* filled Re3B-type V3PN: r2SCAN atomic volume 11.0 A^3/atom
* La2OsI2 (R-3m): rev-vdW-DF2 atomic volume 34.5 A^3/atom